First-principles data

Ti8NbV15O56 (R3) | r2SCAN meta-GGA | density 2.83 g/cm3 | energy relative to competing phases 9 meV per atom | cohesive energy of the solid 6.17 eV per atom
AgMg2InSe4 (Cm) | r²SCAN+rVV10 | density 4.56 g/cm3 | energy relative to competing phases 36 meV per atom | cohesive energy of the solid 3.48 eV per atom
Hf3Au4 (I4/mmm) | r2SCAN meta-GGA | density 16.63 g/cm3 | energy relative to competing phases -3 meV per atom | cohesive energy of the solid 5.28 eV per atom | density of states at the Fermi level 0.35 per eV per atom
HfMoGe (Pnma) | DFT (PBEsol) | density 11.47 g/cm3 | energy relative to competing phases -39 meV per atom | density of states at the Fermi level 0.42 per eV per atom